Computed values

orthorhombic Ba1 Si1 in Cmcm, orthorhombic, (010) surface plane
functional: DFT-r2SCAN
remark: on (010), nearest to Ba and Si
r2SCAN E_act for surface dissociation of NH₃ (gas-phase initial state): 0.21 eV
Ea(NH₃* dissociation, r2SCAN): 0.72 eV
r2SCAN transition-state energy for NH₃ dissociation: 0.21 eV
energy of dissociatively adsorbed NH₃ with adjacent fragments, using the r²SCAN functional: -0.87 eV

monoclinic N1 Nd5 Se4 in P2₁/m, monoclinic, (211) surface plane
functional: DFT-r2SCAN
remark: on (211), with the saddle 0.34 eV below the gas
r2SCAN E_act for surface dissociation of NH₃ (gas-phase initial state): 0.00 eV